At the PBEsol on r²SCAN+rVV10 geometries level, (0001)-oriented wurtzite-type ZnO between W-terminated WN(0001) electrodes at zero bias (8 cation planes thick, NiAs-type WN strained to fit the film, single domain) (remark: not checked against measurements; an interface reacted; carriers spilled into the film in r2SCAN+rVV10, so barriers and fields reflect a pinned band edge, not the interface) shows an electric field in the film perpendicular to the interfaces (positive in the polarisation direction) of -7.0 MV/cm.

At the HSE06 on r²SCAN geometries level, an In atom (neighbours O at 2.04, 2.09, 2.10, 2.15 and 2.15 Å; nearest metal In at 3.08 Å; 2.69 Å from the defect) at an O vacancy with one H 2.3 Å away (charge 0; as H on metal; the missing O was bonded to 3 In and 1 Zn; the metals nearest to the vacant site are In at 1.9 Å, In at 2.0 Å, In at 2.7 Å, Zn at 2.7 Å and In at 3.4 Å) in a-InGaZnO (In:Ga:Zn = 5:1:3) (remark: a learned potential made the glass; the structure isn't a minimum in HSE06; this form is never the stable one in HSE06) shows a N_s↑ − N_s↓ in the atom's PAW sphere of -0.001 electrons, an atomic p spin population (PAW sphere) of -0.001 electrons and a d-orbital spin population in the atom's PAW sphere of 0.001 electrons.

According to r²SCAN ΔSCF on HSE06 geometries, an O atom (bonded to 2 Si at 1.61 to 1.68 Å with an angle of 119°; 3.1 Å from the defect's centre; 0.4 Å into the amorphous SiO2 from the interface) at a Ge dangling bond (backed by two Si and one Ge) (charge -1; 0.9 Å into the Si0.25Ge0.75 from the interface) in a stack of SiO₂ on strain-free, (001)-oriented Si₀.₂₅Ge₀.₇₅ (remark: atoms' shifts narrowly missed their lab check; one small model of the interface; the alloy is an ordered stand-in) has an O 1s BE shift (reference: mean peak position inside the amorphous SiO₂, defect absent) of -1.89 eV.

According to DFT-HSE06, Hf on Zr's site next to interstitial O in monoclinic ZrO2 (P21/c) (charge -1, spin 1/2, about C1 symmetry, nucleus: O with 2 O at 2.04 to 2.33 Å and 3 Zr at 2.11 to 2.35 Å, part of the defect and with the most spin) (remark: this charge is never the stable one) has a ¹⁷O hyperfine coupling (A_xx + A_yy + A_zz)/3 of -56.3 MHz, a ¹⁷O dipolar hyperfine coupling T (A∥ = a_iso + 2T) of -97.3 MHz, a ¹⁷O C_Q of -8.68 MHz, a nuclear quadrupole coupling asymmetry η of 0.25, a net spin within the atom's Voronoi cell of 0.603 electrons and a N_s↑ − N_s↓ in the atom's PAW sphere of 0.011 electrons.

According to DFT-r2SCAN, Sb on Ga's site in zinc-blende GaP (F-43m) (charge 0, atom: Ga with 4 P at 2.36 to 2.39 Å, 4.1 Å from the defect) has a ground-state partial charge on gallium from Bader analysis of 0.80 e and a defect-induced change in the Bader charge on gallium of 0.00 e.

According to r²SCAN-D4/SMD//B3LYP-D4, the aqueous oxidation of the Si-H bond of Si(OH)3-H by peracetic acid with HF (3 further explicit waters, etchant at 1 mol/L, its parts already together, multistep oxidation) (remark: this method missed its lab check) has a Δ‡G at 25 °C (greatest increase from the reactants or any preceding local minimum) of 53.4 kJ/mol and a log10 of the per-bond transition state theory rate in s⁻¹ at 25 °C with 1 M preformed etchant complex of 3.4.

At the r²SCAN+rVV10 level, a single In adatom at a densely packed step edge of Ta(110) (remark: this method missed its lab check on metal adatoms; the slab's magnetism may be an artefact) shows an adsorption energy of the adatom attached to the step from the lower terrace, free-atom reference (negative = bound) of -3.942 eV.

At the harmonic transition-state theory on r²SCAN+rVV10//rev-vdW-DF2 level, the reaction Rh(MeCp)* + O* → Rh(cyclo[C(CH2)CHCHCHCH])* + OH* on Rh(111) (remark: the same calculation in rev-vdW-DF2 missed its lab check on barriers; an adsorbate's ring lies on the surface, and has nearly left its metal; the barrier may be too low, as DFT didn't follow the whole path; the slab's lower magnetic state isn't used) shows a 300 °C reverse rate constant per site at unit coverages, log10(k/s⁻¹) of 2.7.

At the binary-encounter-Bethe (BEB) theory on G0W0 levels//ωB97X-D3(BJ) level, gaseous GaH2(OtBu) (name: (tert-butoxo)dihydridogallium) (remark: not checked against measurements) shows a total electron-impact ionization cross section Q_ion(12 eV) of 0.391 Å², a total electron-impact ionization cross section Q_ion(15 eV) of 1.99 Å², a total electron-impact ionization cross section Q_ion(20 eV) of 5.86 Å², a total electron-impact ionization cross section Q_ion(30 eV) of 11.4 Å², a total electron-impact ionization cross section Q_ion(50 eV) of 16.0 Å² and a total electron-impact ionization cross section Q_ion(70 eV) of 17.1 Å².

According to DFT-PBEsol, the band of the wag of NH2 bonded to Hf and Si (mixed with the twist of NH2 bonded to Hf and Si; the highest in wavenumber of 4 such; one mode per cell) at the reacting site after the step N-H* + HfBr4 → N-HfBr3* + HBr on β-Si₃N₄(0001) with surface densities of 6.0 nm⁻² for NH₂ and 6.0 nm⁻² for NH (cell covering 1.5 square nanometres) (remark: not checked against measurements; the product may have lower forms) has an out-of-plane IR intensity per cell of 38 km/mol.

At the r²SCAN on r²SCAN+rVV10 geometries level, a surface Ni atom (bonded to 9 Ni, and to Cl and Mo of the adsorbate; 0.1 Å above the adsorbate-free surface's top heavy atom; one of 2 alike) beside the adsorbed product of the step MoCl5 → MoCl4* + Cl* on bare Ni(111) surface (coverage = 1.20/nm2) (remark: the product may have lower forms) shows an initial-state Bader charge of Ni (no core hole) of 0.11 e, a final-state partial charge on Ni from Bader analysis, including the charge of the core hole of 0.24 e, a ground-state local spin moment of Ni of 0.77 Bohr magnetons and a local spin moment m_s(Ni) with the core hole present of -0.03 Bohr magnetons.

According to RPBE, O diffusion along the coincidence interface of Cu(111) with C-terminated 3C-SiC(-1-1-1) (13:9 coincidence cell, rotation angle 13.9°, SiC strained by -1.4% and -1.4%) (remark: the same calculation in r2SCAN missed its lab check; an idealized interface) has an E(substitutional O) − E(most stable O state there) of 0.00 eV and a ΔE(O_i) relative to the most stable O state there of 0.20 eV.

According to HSE06 ΔSCF, a Hf atom (bonded to 6 O at 2.03 to 2.22 Å; 4.9 Å from the defect's centre; 3.2 Å into the amorphous HfO2 from the interface) at interstitial O (charge 0; 0.7 Å into the amorphous SiO2 from the interface) in a stack of amorphous SiO₂ with an amorphous HfO₂ overlayer (remark: atoms' shifts narrowly missed their lab check; one small model of the interface; includes a wider rearrangement of the stack; atoms move off their sites; the frozen core made Hf's shifts 21% too large in test molecules) has a Hf 4f binding energy shift with respect to the same atom without the defect of -0.04 eV.

According to ωB97M-V/SMD//B3LYP-D4, the first transition state in the aqueous cleavage of the Al-N bond of AlCl2(H2O)-NHAl(OH)2(H2O) (a cluster model of AlN) by H2O2 (keeping its O-O bond) (3 further explicit waters, etchant at 1 mol/L, a path on which the metal first binds the new group; at this point: Al-O forms and H transfer) has a Wiberg bond order between the central Al and the leaving N of 0.49, a net atomic charge of the aluminum centre from intrinsic atomic orbitals of 1.19 e, an IAO partial charge of the leaving nitrogen atom of -1.03 e and an Al-O WBO (bond being formed) of 0.30.

According to PBE0-D3(BJ)/SMD//B3LYP-D4, Zn-O bond breaking in Zn(OH)(H₂O)₂-OIn(OH)₂(H₂O) by aqueous oxalic acid, (COOH)2, as a cluster model of an oxide of In, Ga, Zn or Sn (IGZO, ITO and the like) (extra explicit waters: 3, etchant: 1 M, path: new group binds to the metal first) (remark: this method missed its lab check; the metal has fewer neighbors than in many solids, so may react far more easily than its film; the metal may hold too few waters; ωB97M-V's barriers on metals are below measured ones; forms with a further bridge, which can be much lower, were left out) has a Δ‡G at 25 °C (greatest increase from the reactants or any preceding local minimum) of 33.4 kJ/mol and a log10 k (Eyring, per bond, k in s⁻¹, 25 °C, 1 M etchant) of 6.9.

According to DFT-HSE06, the point defect Fe_La in hexagonal lanthana (N↑ − N↓ equivalent to 4 μB at q = -1 and 3 μB at q = -2) (remark: it has rearranged away from the named sites) has a mass-weighted structural difference ΔQ = (Σ m_i ΔR_i²)^½ between charge states -1 and -2 of 8.20 amu^½ Å and a largest atom displacement on changing charge state, -1/-2 of 0.93 Å.

According to r²SCAN ΔSCF on r²SCAN+rVV10 geometries, a Si atom (bonded to N and 3 C) of intact adsorbed trimethyl(pyrrolidino)silane on bare W(110) surface (coverage = 0.88/nm2) (remark: not checked against measurements) has an initial-state part of the Si 2p3/2 shift (relative to Si bonded to N and 3 C in gaseous SiMe3(NC4H8), after adding the adsorbate-free surface's work function) of 2.20 eV.

At the HSE06 on r²SCAN+rVV10 geometries level, polar orthorhombic (Pca21) HfO2 with Ce on 12.5% of the cation sites (clamped to the polar phase's (111) plane at 0% biaxial strain, in its own lowest orientation, one quasi-random Hf28Ce4O64 cell) (remark: not checked against measurements) shows a computed band gap (counting any defect levels) of 3.88 eV.

At the LAK with a full core hole on r²SCAN geometries level, an O atom (neighbours Ga at 1.86 Å (which has 4 O), Ga at 1.87 Å (4 O), Zn at 2.32 Å (5 O), In at 2.42 Å (4 O); 3.23 Å from the defect) at an O vacancy (charge 0; the missing O was bonded to 1 In and 1 Ga; nearest metals Ga at 1.6 Å, In at 1.7 Å, Ga at 2.8 Å, Zn at 3.0 Å and Ga at 3.7 Å) in a-InGaZnO (In:Ga:Zn = 1:4:1) (spectral broadening 1 eV, measured ZnO peak used as the energy calibration standard) (remark: not checked against measurements; a learned potential made the glass) shows an O K-edge absorption cross section at the 1st of 3 peaks of 1.23 Mb, a peak absorption cross section at the oxygen K edge (2nd peak out of 3) of 1.01 Mb and a photoabsorption cross-section σ at the 3rd of 3 O K-edge peaks of 0.48 Mb.

According to PBEsol ΔSCF on r²SCAN+rVV10 geometries, a Si atom (bonded to 3 H and N) of intact adsorbed trisilylamine on clean, distorted cubic TaN(100) surface (coverage = 0.65/nm2) (remark: its lab check passed, but had no case like this; the thin slab distorts; the surface is metastable, as it has a lower form; the slab is probably too thin, so it may be 0.4 eV off; at best metastable, as a reacted form is lower; a bond of the surface opens) has an E_B(Si 2p3/2) (E_F = 0, calibrated to one experimental line) of 101.45 eV.

At the DFT-HSE06 level, the point defect Cᵢ in sinoite (disilicon dinitride oxide) (lowest-energy state along the hop path) (remark: a rival form or path lies close; not checked against measurements) shows a relaxation volume at charge -2, Fermi level at the top of the valence band of 11.6 Å3 and an Ω_rel for q = -2 with E_F at the conduction-band minimum of -6.9 Å3.

At the r²SCAN ΔSCF on HSE06 geometries level, an O atom (bonded to 1 P at 1.66 Å and 1 Si at 1.68 Å with an angle of 148°; bonded to the added P; at the interface) at a Si dangling bond (backed by two Si and one O) with P in place of the Si (charge 0; 0.4 Å into the Si from the interface) in a stack of HfO₂/Si(001) (remark: atoms' shifts narrowly missed their lab check; one small model of the interface) shows an O 1s binding energy shift with respect to the same atom without the defect of 0.13 eV.

At the ωB97M-V/SMD//B3LYP-D4 level, acid hydrolysis of the Sc–O bond in the Sc₂O₃ cluster model ScCl₂(H₂O)-OSc(OH)₂(H₂O) by aqueous H₃O⁺ (extra explicit H2O: 3, etchant: 1 mol/L, reaction type: hydrolysis) (remark: this method missed its lab check; includes the metal's uptake of water; the metal may hold too few waters; forms with a further bridge, which can be much lower, were left out) shows a free energy of the pre-reaction complex with respect to the isolated reactants at 25 °C of -145.9 kJ/mol, a free energy change from the separate reactants to the Sc-O bond-breaking transition state at 25 °C of -86.6 kJ/mol and a relative Gibbs energy of the post-reaction complex (25 °C, separated reactants as zero) of -102.8 kJ/mol.

At the DFT-r2SCAN level, an In atom (bonded to 5 O; 3.07 Å from the defect) at interstitial H (charge -1; as a hydroxyl; nearest metals In at 2.5 Å, In at 2.5 Å, In at 2.5 Å, Ga at 2.9 Å and Ga at 3.1 Å) in amorphous indium-gallium oxide (1:2 In:Ga) (remark: not checked against measurements; a learned potential made the glass; metals trap two of the electrons, and in HSE06 such forms are almost never as stable as charge +1; includes a lasting rearrangement of the glass; without the cell's charged background, about 0.2 eV higher per unit of positive charge; with the core hole its sign may differ) shows an In 1s binding energy shift in the initial-state approximation, relative to the In mean in the pristine film of 0.37 eV and an In 1s binding energy shift without final-state effects, relative to the same atom in the absence of the defect of 0.30 eV.